DFT results

Formula, Space group, System, Functional, Remark, Result
stannite copper cadmium tin sulfide, -, "Pt_Cd, sublattice concentration 1/4", SCAN+rVV10, "doubtful: the moment doesn't fit the electron count, so bands are partly filled on this k-mesh", M_tot per cell 1.185 μ_B; maximum site-projected spin moment 0.435 μ_B
GaCuSr2O3S, P4/nmm, "Sn_Ga, Sn doping level: 25%", DFT (r2SCAN), doubtful, M_tot per cell 0.250 μ_B; maximum site-projected spin moment 0.035 μ_B
ordered Mg0.25Cd0.25Zn0.5O, P-42m, "neutral v_Mg, simulation box of 32 atoms", DFT-PBEsol, -, M_tot per cell 1.933 μ_B; maximum site-projected spin moment 0.245 μ_B
VMoSe2Te2, P-6m2, "Ga_V, sublattice concentration 1/4", HSE06+D3(BJ), doubtful, M_tot per cell 5.739 μ_B